With LAK on r2SCAN geometries, we obtain for an O atom (bonded to 2 In and 2 Zn; 3.73 Å from the defect) at an O vacancy (charge +2; the missing O was bonded to 2 In and 2 Zn; nearest metals In at 2.3 Å, In at 2.5 Å, Zn at 2.5 Å, Zn at 2.7 Å and Zn at 2.8 Å) in amorphous In-Ga-Zn oxide (In:Ga:Zn = 5:1:3) (remark: such values missed their lab check; a learned potential made the glass; includes a lasting rearrangement of the glass) a ¹⁷O quadrupolar coupling constant C_Q of -1.60 MHz.